reaction Ru(PhEt)(chd)* → Ru(cyclo[C(CHCH3)CHCHCHCHCH])(chd)* + H* on Ru(0001) precovered with 5.0 H per nm², 1.59 nm² cell, PhEt: ethylbenzene, chd: 1,3-cyclohexadiene
functional: harmonic transition-state theory on optB88-vdW//rev-vdW-DF2
remark: the same calculation in rev-vdW-DF2 missed its lab check on clean surfaces' barriers; the search may have missed a lower arrangement of the layer; any barrier to entering the layer is left out; may be too fast, as any rise to the separated fragments isn't counted
log10 of the reactive sticking coefficient at 300 °C, neglecting site blocking by the layer: 0.0

*MoOCl<sub>4</sub> → *MoCl<sub>4</sub> + *O on Mo(321) predosed with hydrogen to 10.8 atoms nm⁻², surface cell area 1.11 nm²
functional: harmonic transition-state theory on optB88-vdW//rev-vdW-DF2
remark: the same calculation in rev-vdW-DF2 missed its lab check on clean surfaces' barriers; the barrier may be too high, as the path starts above the reactants' lowest state; the layer rearranges into a higher form than its reference, and a lower one may exist; may be too fast, as any rise to the separated fragments isn't counted; further bonds break past the saddle
log10 of the reactive sticking coefficient at 300 °C, neglecting site blocking by the layer: 0.0